TiNbTe4 [P2/m] by r2SCAN+rVV10 => volume-normalized absorption cross section of a small nanosphere in water (400–700 nm) 14 μm²/μm³, volume-normalized absorption cross section of a small nanosphere in water (700–1350 nm) 8.3 μm²/μm³
Tb9Sb5O5 [P4/n] by r2SCAN => volume-normalized absorption cross section of a small nanosphere in water (400–700 nm) 9.8 μm²/μm³, volume-normalized absorption cross section of a small nanosphere in water (700–1350 nm) 7.1 μm²/μm³